When the reaction Ge2H6(g) + H* → GeH3* + GeH4(g) (exchange with a surface group; the molecule's Ge atom gives one of its own H atoms to the leaving group, and takes the surface's) at a surface Si atom on H-terminated Si(001)-(2×1) (2.36 nm² cell) is calculated with transition-state theory on r²SCAN+rVV10 (remark: not checked against measurements; a lower path may exist), the log10 of the rate constant in s⁻¹ from the adsorbed state at 800 °C is 5.2.
We ran optB86b-vdW on r²SCAN geometries on an Ag_{i} center in W2C in P-31m (remark: not checked against measurements) and found that its dissolution energy of Ag, referenced to bulk Ag is 5.79 eV.
We ran PBEsol (partly with r²SCAN force constants) + T-matrix and Boltzmann transport on a Si_{In} center in bixbyite In2O3 (S6-symmetric In site, charge +1, no free-carrier scattering, 1e20 defects/cm³) (remark: the same calculation in r2SCAN missed its lab check on dopants that give free carriers) and found that its lattice thermal conductivity κL at room temperature in the mass-only approximation for defect scattering is 12.3 W/mK.
When the fourth intermediate in the aqueous cleavage of the Si-N bond of Si(NH2)2F-NHSiH3 (a cluster model of silicon nitride) by F⁻ (2 further explicit waters, etchant at 1 mol/L, associative path; at this point: adduct) is calculated with B3LYP-D4/C-PCM, the distance between the central Si and the leaving N is 2.043 Å, the new Si–O bond length is 1.748 Å and the entering group–reaction centre–leaving group bond angle is 171 deg.
We ran rev-vdW-DF2 on clean C54-TiSi2(001) with adsorbed SF6 (coverage 0.64 per nm², reacted: split into SF3 (on Si) and 3 × F (on Ti), 3 S-F bonds opened) (remark: not checked against measurements; the thin slab distorts; the surface is metastable, as it has a lower form) and found that its reactive adsorption energy from the gas (negative if exothermic) is -7.08 eV.
We ran r²SCAN+rVV10 on butanal adsorbed on amorphous SiO2 with 4.1 F per nm² (coverage 0.69 per nm², intact) (remark: one small patch, and a learned potential made the glass; the surface is metastable, as it has a lower form; at best metastable, as a reacted form is lower in r2SCAN+rVV10) and found that its q_ads (Bader, net) is 0.01 e and its vacuum-level change caused by the adsorbate is -0.27 eV.
When the reaction Si-O + HCl → Si-Cl + H-O of one molecule with one Si-O bond in amorphous silicon oxycarbide with 9% C and no H (modelled as Si42C10O64) (at one 1.65 Å bond picked for a low transition state, with the attacked Si bonded to 3 O and 1 C, and the leaving O to 2 Si at an angle of 92° to the bond, in the product) is calculated with r²SCAN+rVV10 (remark: the glass is a bond-switching model), the d(Si–O) between the attacked and leaving atoms is 2.76 Å, the separation between the Si under attack and the incoming molecule's Cl is 2.06 Å, the d(Cl_molecule–H_transferred) is 2.63 Å and the internuclear distance r from the migrating H to the leaving-group O is 0.96 Å.
When an H atom (neighbours Ga at 1.66 Å (which has 4 O), In at 2.39 Å (3 O), In at 2.44 Å (5 O); nearest O at 2.61 and 2.71 Å) at an O vacancy holding two H (charge 0; as two H on metals; the missing O was bonded to 3 In and 1 Ga; nearest metals Ga at 1.9 Å, In at 2.3 Å, In at 2.3 Å, In at 2.4 Å and In at 3.5 Å) in amorphous InGaZnO_x (In/Ga/Zn molar ratio 5/1/3) is calculated with LAK on r²SCAN geometries (remark: such values missed their lab check, which had only other elements; a learned potential made the glass), the ²H C_Q is 0.060 MHz and the quadrupolar asymmetry is 0.09.
When the reaction SiH2(NEt2)2 → C8H21N2Si* + H* (by C-H scission; SiH2(NEt2)2 = bis(diethylamino)silane) at a full inhibitor layer of (dimethylamino)trimethylsilane (bound by SiMe3(NMe2) → SiC5H14N* + ½ H2; 2.0 per nm²) on clean molybdenum (110) surface (1.54 nm² cell) is calculated with rev-vdW-DF2//r²SCAN+rVV10 (remark: not checked against measurements; the inhibitors move aside, over an unknown barrier), the transition-state energy relative to the separated reactants is 0.59 eV, the transition-state energy relative to the adsorbed state is 1.11 eV, the ΔE‡ shift of the TS level by the inhibitor (inhibited − uninhibited, best site on each) is 3.17 eV and the ΔE_rxn (separated reactants → adsorbed products) is -0.51 eV.
We ran r²SCAN+rVV10 with HSE06 band edges on interstitial Ta in trigonal Te in P3121 (remark: an unsure finite-size correction; a lower state may be missing; spin-orbit coupling matters here, and is left out; less sure for a partly filled d or f shell; a charge may not be stable; this method missed its lab check) and found that its acceptor level (0/-1) above Ev is 0.51 eV and its acceptor level (0/-1) below Ec is 0.11 eV.
We ran ωB97X-D3(BJ) on gaseous CuCl(PMe3) (name: chloro(trimethylphosphine)copper) and found that its Cu–Cl distance is 2.107 Å, its Cu–P distance is 2.173 Å and its Cl–Cu–P angle is 180 deg.
We ran HSE06 on r²SCAN+rVV10 geometries on a free-standing (110) film of 8 cation layers cut from tetragonal (P42/nmc) Hf0.5Zr0.5O2 (indexed on a 3.6 × 3.6 × 5.2 Å cell, Hf and Zr in alternate planes, bare) (remark: not checked against measurements; it may have no barrier to the lower form; only metastable; the k-mesh can miss a band edge) and found that its electron affinity E_vac − EC (bulk EC, avg. of both faces) is 2.75 eV.